First-principles data

At the HSE06 level, a carbon–hydrogen defect pair (C$_\text{Si}$–H$_\text{i}$) in elemental silicon (Si) (charge 0, spin 1/2, about C3v symmetry, nucleus: Si with 1 H at 2.14 Å and 3 Si at 2.31 Å, with the most spin) (remark: the isotropic part lacks core polarization) shows a ²⁹Si principal hyperfine coupling constant (smallest in magnitude) of -57.0 MHz, a ²⁹Si principal hyperfine coupling constant (intermediate in magnitude) of -57.0 MHz and a largest-magnitude principal component of A(²⁹Si) of -244 MHz.
According to ωB97M(2)//PBE0-D3(BJ), the gas-phase reaction Rh(iPr-amd)(cod) + H2 → RhH(cod) + HiPr-amd (cod: 1,5-cyclooctadiene, iPr-amd: N,N'-diisopropylacetamidinato) (remark: not checked against measurements; the saddle lies below the separated products; oxidative addition wasn't searched) has a one-step barrier height in enthalpy at 298 K with respect to the free reactants of 76.6 kJ mol⁻¹.
At the PBEsol ΔSCF on r2SCAN geometries level, an N atom (bonded to 6 Ti at 1.91 to 2.47 Å; 2.2 Å from the defect's centre; 1.8 Å into the electrode from the electrode's outer plane against the amorphous HfO2) at interstitial O (3.2 Å into the electrode from the electrode's outer plane against the amorphous HfO2) in a stack of amorphous HfO$_{2}$/amorphous SiO$_{2}$ stack sandwiched between TiN(001) electrodes with 1.7 additional oxygen atoms/nm² (remark: atoms' shifts narrowly missed their lab check; one small model of the interface) shows a N 1s BE (vs. E$_{F}$, calibrated to one measured line) of 396.94 eV, a N 1s XPS chemical shift from the mean line of the electrode interior in the defect-free stack of -0.46 eV, an initial-state part of ΔE$_{B}$(N 1s) w.r.t. the mean E$_{B}$ of interior electrode sites with the defect absent of -0.33 eV and a ΔE$_{B}$(N 1s), final-state component, with zero at the mean line inside the electrode of the defect-free stack of -0.13 eV.
At the PBE0-D3(BJ)/SMD//B3LYP-D4 with no outer waters level, the aqueous conversion of [Si(C2H3O2)(OH)4]⁻ (trigonal bipyramidal, singlet, ligand bound by 1 carboxyl O) to [SiO(C2H3O2)(OH)2]⁻ (tetrahedral, singlet, ligand bound by 1 carboxyl O) (balanced by liquid water; ligand, in any protonation state: acetate) (remark: not checked against measurements) shows a ΔG° at 25 °C of 13.6 kJ mol⁻¹.
At the ωB97X-D3(BJ) level, the gas-phase reaction Ru(C2H5)Cp(CO)2 + Si(OH)(CH3)(OSiH3)2 → Ru(OSi(CH3)(OSiH3)2)Cp(CO)2 + C2H6 (second reactant: a molecular model of a silanol beside a methyl; surface modeled: a low-k organosilicate) shows an entropy of activation at 298 K with respect to the free reactants (singlet channel, 1 bar standard state) of -206.0 J/(mol K) and a zero-point vibrational energy contribution to the enthalpy of activation from separated reactants along the singlet path of -10.3 kJ mol⁻¹.
According to PBEsol (partly with r2SCAN force constants) + T-matrix and Boltzmann transport, indium-site lithium (Li$_\text{In}$) in IGZO (ZnInGaO$_{4}$) (space group R3m, no. 160) (modeled as ordered, 1 x 10^20 defects per cm^3 of charge -2, ignoring phonon scattering by free carriers, mean over all directions) (remark: the same calculation in r2SCAN missed its lab check on dopants that give free carriers; the defect's scattering is probably a little low; the real, disordered material conducts heat much less well; rough, as an atom is too loosely held to be harmonic) has a lattice thermal conductivity κ$_{L}$ at 300 K including only the force-constant perturbation of the defect of 16.3 W/(m·K).
According to optB88-vdW on rev-vdW-DF2 geometries, an ordered monolayer of the thiol C11H25NS (R-SH → RS* + ½ H2, R = 11-aminoundecyl) on pristine Cu(111) (molecular coverage 3.64 nm⁻², 1 per periodic cell) (remark: not checked against measurements; without the metal adatoms that real thiolates bind) has an average reaction energy per adsorbate (uncoated surface and gas as reference, negative = favourable) of -2.46 eV.
At the LC-ωPBE-D3(BJ)/SMD//B3LYP-D4 level, the cleavage of the Si–N bond of the silicon nitride cluster model Si(OH)$_{3}$-NH$_{2}$ by HCl in aqueous solution (reactants plus 3 explicit H2O, preformed etchant complex conc. 1 M, associative mechanism) (remark: this method missed its lab check; ωB97M-V's Si-N barriers are far below those from measured etch rates) shows a Δ‡G at 25 °C (greatest increase from the reactants or any preceding local minimum) of 47.3 kJ mol⁻¹ and a decadic logarithm of the Eyring–Polanyi rate per bond in s⁻¹ at 25 °C with the pre-formed etchant complex at 1 mol dm⁻³ of 4.5.
According to transition-state theory on rev-vdW-DF2//r2SCAN+rVV10, HfCl4 adsorbed on a full inhibitor layer of acetylacetone (enol) (bound by Hacac → C5H7O2* + ½ H2; 2.5 per nm²), less one molecule per cell, on bare Ru(0001) (1.57 nm² cell, gas at 10 Pa) (remark: not checked against measurements; with estimated vibrations) has a log₁₀ of the equilibrium fractional surface coverage of the undissociated molecule at 250 °C, reactions excluded of -1.7.
According to HSE06 on r2SCAN geometries, a Zn atom (bonded to 4 O; to 5 O without the defect; 2.18 Å from the defect) at an O vacancy (charge +2; the missing O was bonded to 4 Zn; nearest metals Zn at 2.2 Å, Zn at 2.3 Å, Zn at 2.5 Å, Zn at 2.6 Å and Zn at 2.7 Å) in amorphous In-Ga-Zn-O (In:Ga:Zn = 1:3:6) (remark: such values missed their lab check; a learned potential made the glass) has a ⁶⁷Zn NQCC (C_Q) of 33.2 MHz.
At the ωB97M-V/SMD//B3LYP-D4 level, the second intermediate in the aqueous cleavage of the Si-O bond of SiH(OSiH3)2-OSiH3 (a cluster model of hydrogen silsesquioxane) by HF (3 further explicit waters, etchant at 1 mol/L, associative path; at this point: adduct) shows a Wiberg index of the scissile Si–O bond to the leaving group of 0.35, an IAO partial charge of the central Si of 1.68 e, a q$_{IAO}$(leaving O) of -0.85 e and a new-bond Si–F Wiberg index of 0.51.
At the HSE06 on r2SCAN+rVV10 geometries level, a Pca2_1 ZrO$_{2}$ (100) slab in vacuum (6 cation layers) (polar axis ∥ c, double-sided HF adsorption at 1 per 26 Å² per face) (remark: not checked against measurements; sensitive to the arrangement of H; the k-mesh can miss a band edge) shows an ionization energy averaged over both surfaces of 8.77 eV, an electron affinity E$_{vac}$ − E$_{C}$ (avg. of both sides) of 3.15 eV and a calculated energy band gap (counting any surface states) of 5.61 eV.
At the PBEsol ΔSCF on r2SCAN+rVV10 geometries level, a C atom (bonded to 2 H and 2 C) of intact adsorbed Si(nPr)Cl3 on Al$_{2}$O$_{3}$ (amorphous, 7.2 surface OH per nm²) (at a coverage of 0.90/nm²) (remark: not checked against measurements; one small patch, and a learned potential made the glass; the surface is metastable, as it has a lower form; at best metastable, as a reacted form is lower; a bond of the surface opens) shows a core-level C 1s binding-energy shift (relative to C bonded to 2 H and 2 C in gaseous Si(nPr)Cl3) of -1.05 eV.
At the LDA level, wurtzite-structure AlN alloyed with Y at 25% cation-site occupancy, Y atoms filling entire columns along c (Al$_{36}$Y$_{12}$N$_{48}$ cell at zero stress, uniform ferroelectric switching through the h-BN-like structure) (remark: not checked against measurements) shows a polarization reversal barrier of 263.4 meV per formula unit and an energy difference between the reversed and initial states at fixed dopant positions of 0.0 meV per formula unit.
According to PBE0-D3(BJ)/SMD//B3LYP-D4, the splitting of the Zn(OH)(H$_{2}$O)$_{2}$-OIn(OH)$_{2}$(H$_{2}$O) cluster at its Zn-O linkage by HF$_{2}$⁻ in aqueous medium (model for IGZO, ITO and other In, Ga, Zn or Sn oxides) (3 extra explicit H2O, [etchant] = 1 M, incoming ligand coordinates to the metal first) (remark: this method missed its lab check; the metal has fewer neighbors than in many solids, so may react far more easily than its film; the metal may hold too few waters; ωB97M-V's barriers on metals are below measured ones; forms with a further bridge, which can be much lower, were left out) has a Δ‡G at 25 °C (greatest increase from the reactants or any preceding local minimum) of 40.0 kJ mol⁻¹ and a log10 of the Eyring rate constant per bond (s⁻¹) at 25 °C and 1 M etchant of 5.8.
According to PBEsol, carbon-site magnesium (Mg$_\text{C}$) in zinc blende carborundum (+4 charge state, Mg relaxes to an interstitial-like position next to the vacated site) (remark: from a small supercell, whose images affect the defect strongly) has a magnesium–carbon separation (3 closest C atoms neighbouring Mg or its initial position) of 2.15 Å, a k$_{stretch}$(Mg–C) for the 3 nearest C neighbouring Mg or its starting site of 4.5 eV/Å², a magnesium–silicon separation (3 closest Si atoms neighbouring Mg or its initial position) of 2.37 Å, a k$_{stretch}$(Mg–Si) for the 3 nearest Si neighbouring Mg or its starting site of 8.6 eV/Å², a magnesium–silicon separation for the 4th closest Si in the combined coordination environment of Mg and its unrelaxed site of 3.22 Å and a longitudinal spring constant between magnesium and its 4th nearest silicon atom among the neighbors of its relaxed and initial positions of 0.2 eV/Å².
According to r2SCAN, an O atom (bonded to 1 In, 1 Ga and 2 Zn at 1.85 to 2.28 Å) in amorphous In-Ga-Zn-O (In:Ga:Zn = 4:2:3) (pristine, quenched model 5) (remark: such values missed their lab check; a learned potential made the glass) has a C_Q (e²qQ/h) of ¹⁷O of 2.75 MHz and an EFG asymmetry parameter η of 0.29.
At the r2SCAN on HSE06 geometries level, oxygen-site nitrogen (N$_\text{O}$) in zinc monoxide (ZnO) (charge +1, spin 1, about C1 symmetry, nucleus: O with 4 Zn at 1.96 to 1.99 Å, 3.12 Å from the atom with the most spin) (remark: this charge is never the stable one; in a test radical the isotropic part was over 25% off the all-electron value) shows a ¹⁷O isotropic hyperfine coupling constant of -4.32 MHz and an anisotropic ¹⁷O hyperfine coupling constant b (A∥ = a + 2b) of -3.97 MHz.
At the LAK on r2SCAN geometries level, a Zn atom (bonded to 4 O; 3.55 Å from the defect) at an O vacancy (charge +2; the missing O was bonded to 3 In; nearest metals In at 2.1 Å, In at 2.2 Å, In at 2.6 Å, In at 2.7 Å and Zn at 3.6 Å) in amorphous In-Ga-Zn-O (In:Ga:Zn = 3:1:2) (remark: such values missed their lab check; a learned potential made the glass) shows a ⁶⁷Zn NQCC (C_Q) of 24.9 MHz.
According to LAK on r2SCAN geometries, an O atom (bonded to 2 Ga and 2 Zn; 3.55 Å from the defect) at interstitial H (charge +1; as a hydroxyl; nearest metals Zn at 2.4 Å, Zn at 2.5 Å, Ga at 2.6 Å, Zn at 2.7 Å and In at 2.7 Å) in amorphous In-Ga-Zn-O (In:Ga:Zn = 1:3:2) (remark: such values missed their lab check; a learned potential made the glass) has a C_Q (e²qQ/h) of ¹⁷O of -2.11 MHz.
According to PBE0-D3(BJ)//ωB97X-D3(BJ), the reaction SnFBr$_{3}$(g) + e⁻ → SnBr$_{3}$⁺(g) + F⁻(g) + e⁻ (remark: not checked against measurements) has a reaction threshold energy from thermochemistry at 0 K of 9.39 eV.
According to r2SCAN-D4//ωB97X-D3(BJ), gaseous MoCpH(CO) (name: carbonyl(cyclopentadienyl)hydridomolybdenum) has an E$_{el}$(S = 1) − E$_{el}$(S = 0) of 0.12 eV and an E$_{el}$(S = 2) − E$_{el}$(S = 0) of 0.13 eV.
At the PBEsol level, Sc/Ta co-doped orthorhombic Pbcn Hf$_{0.5}$Zr$_{0.5}$O$_{2}$ with 3.12% Sc and 3.12% Ta on the cation sites (σ = 0, single SQS configuration, Hf$_{15}$Zr$_{15}$ScTaO$_{64}$) (remark: not checked against measurements) shows a minimum pseudocubic lattice parameter of 4.934 Å, a b$_{pc}$ (a$_{pc}$ ≤ b$_{pc}$ ≤ c$_{pc}$) of 5.196 Å and a longest pseudocubic axis of 5.695 Å.
At the HSE06-D3(BJ)//r2SCAN+rVV10 level, the ligand transfer F* + BCl3 → Cl* + BFCl2, which hands Cl to a top Al atom (originally bonded to 6 F; already with 2 Cl in place of as many F) on six-coordinate site of α-AlF$_{3}$(01$\bar{1}$2) (1.92 nm² slab cell) (remark: r2SCAN+rVV10 missed its lab check on barriers; a higher saddle may lie on the way; the barrier may be largely the molecule's release from another site) shows an activation energy from the adsorbed state of 2.71 eV, a TS energy relative to separated reactants of 1.68 eV and a transition-state energy relative to the adsorbed products of 0.14 eV.